tetragonal Sr3PbSe2S2 in I4/mmm, no. 139 was studied in DD-r2SCANH with spin-orbit coupling, where its calculated band gap equals 1.6 eV.
CsSbSe2 in R-3m was studied in DFT-HSE06, where its calculated band gap equals 1.1 eV.